{"compound": "CuCd₂AlS₄", "space_group": "I-42m", "method": "HSE", "calculated band gap E_g [eV]": 2.31}